Simulation summary

bare W(110) versus amorphous Si3N4 with 4.3 NH2 and 4.3 NH per nm², initial uptake of MoCl5 after the inhibitor acetic acid (100 Pa; a layer with a one-molecule gap in each cell wherever it stays), precursor at 10 Pa by transition-state theory on optB88-vdW//r2SCAN+rVV10 (no better than guessing on published processes) (remark: r2SCAN+rVV10 missed its lab check on sticking probabilities; first steps on ideal surfaces, not a film's selectivity; one patch of a glass that a learned potential made; the limits are for a further step that takes 1 s or no time; the slab has a lower form; this approach missed its lab check on selectivity; uptake on Si3N4 is rough; uptake on W(110) is rough) => lower limit of log10 of the uptake-rate ratio W(110)/Si3N4 at 250 °C -4.2, lower limit of log10 of the uptake-rate ratio W(110)/Si3N4 at 400 °C -7.0, log10(uptake rate on W(110) / uptake rate on Si3N4) at 250 °C, upper limit 0.0, log10(uptake rate on W(110) / uptake rate on Si3N4) at 400 °C, upper limit 0.2